Simulation summary

PbSnS2 (space group C2/m), (010) surface plane, film 8.2 angstroms in thickness by HISS+SOC (remark: doubtful: the cells may differ in a second way, such as a distortion that only some of them made, so their differences needn't come from the stated change) -> conduction band minimum below the vacuum level 3.52 eV
HfNb6Mo2, (001)-oriented film, with a thickness of about 9 Å, orientation given in the ordered crystal's own axes by PBEsol+SOC -> average DOS within approximately ±0.2 eV of the Fermi level 1.023 states/eV per atom
Cd5ZnS2Se4 (space group Cm), neutral selenium-on-sulfur antisite (Se_{S}) (site 2 of 2), 36-site supercell, all Δμ = 0 relative to the elemental phases by optB88-vdW (remark: doubtful: it includes the strain energy of another functional's geometry) -> defect formation enthalpy ΔH_f 0.39 eV
NbV3O10 (space group P1) by mBEEF (remark: doubtful: it includes the strain energy of another functional's geometry) -> mixing energy relative to Nb2O5 and V2O5 in the C2/m structure 23.21 meV/atom